CF2OS (P21/c) (biaxially strained by -2.25% in the (010) plane) was studied in r2SCAN+rVV10 (remark: doubtful), where its harmonic average of the effective mass of holes over crystal directions equals 3.084 mₑ.